Calculations on the (100) surface of Hf3NiGe2 (Pnma) (10.6 Å film) with r2SCAN meta-GGA yield a calculated band gap of 0.00 eV.